{"compound": "AsGeP", "space_group": "P1", "method": "r2SCAN+rVV10", "P–P nearest-neighbor distance [Å]": 2.23, "minimum As–P interatomic distance [Å]": 2.33, "minimum Ge–P interatomic distance [Å]": 2.35}
{"compound": "Cl6Cu2KTl", "space_group": "R-3", "method": "r2SCAN+rVV10", "minimum Cu–Cl interatomic distance [Å]": 2.20, "minimum Tl–Cl interatomic distance [Å]": 2.67, "minimum K–Cl interatomic distance [Å]": 3.05}
{"compound": "C15H15BF4N2", "space_group": "P21", "method": "r2SCAN+rVV10", "minimum H–N interatomic distance [Å]": 1.07, "minimum C–H interatomic distance [Å]": 1.08, "minimum C–N interatomic distance [Å]": 1.32, "C–C nearest-neighbor distance [Å]": 1.36, "minimum B–F interatomic distance [Å]": 1.40}
{"compound": "Ba3In2Zn4", "space_group": "C2/m", "method": "r2SCAN", "Zn–Zn nearest-neighbor distance [Å]": 2.73, "minimum Zn–In interatomic distance [Å]": 2.75, "minimum Ba–Zn interatomic distance [Å]": 3.31}